DFT results

La2PI (P6_3/mmc, No. 194) by r2SCAN+rVV10 -> volume 30.9 Å³/atom